Compound	Space group	System	Theory	Remark	Result	measured
anatase hafnium oxide	-	-	HSE06@PBE	-	computed direct band gap 6.483 eV	HfO2 (phase not stated): smallest direct gap 5.9 eV
beta-magnesium arsenide	-	under biaxial strain of +2% in the (10-10) plane	DFT-PBEsol	without LO-TO splitting	maximum zone-center phonon frequency (no LO-TO splitting) 283 cm⁻¹	-
wurtzite gallium phosphide	-	-	MACE-MPA-0 (machine-learned potential)	-	bulk modulus B 81 GPa	GaP (F-43m): bulk modulus 91.43 GPa
TaVMoC2 (tantalum vanadium molybdenum carbide)	R3m	-	DFT-PBE	-	mean density of states in a window of roughly ±0.2 eV centred on E_F 0.657 states/eV per atom	-
Mn5Si3 (manganese silicide)	P6_3/mcm	ε_[11-20] = +2%, uniaxial	DFT-PBEsol	-	mean density of states in a window of roughly ±0.4 eV centred on E_F 1.181 states/eV per atom; elastic strain energy 4.881 meV atom⁻¹; uniaxial stress (+ tensile, − compressive) 7.384 GPa	-
Ga2Al2NP3	Fmm2	-	GFN1-xTB (tight binding)	-	ΔE vs. C2 order 3.206 meV atom⁻¹	-
InGaSe2 (indium gallium selenide)	-	2D form, under an in-plane biaxial strain of +1%	HSE06@PBE	-	electron affinity (EA) 3.92 eV	-
NbPI	P-6m2	-	optB88-vdW	-	volume 26.6 Å3/atom	-
NaAuClI	Pmm2	-	PBE0@PBE	-	computed direct band gap 2.921 eV	-
Cu6InAuS4 (copper indium gold sulfide)	R-3	-	PET-OMAD-S (machine-learned potential)	-	volume 15.5 Å3/atom	-
Zn2ScAl3O8 (zinc scandium aluminum oxide)	R-3m	-	DFT-PBEsol	-	a-axis length 5.774 angstrom; c lattice constant 14.62 angstrom; ρ 4.541 g/cm3; mean NN distance 1.939 angstrom	-
MgSiN2 (magnesium silicon nitride)	R3m	-	DFT-PBE	-	CBM effective mass 0.26 m_e	-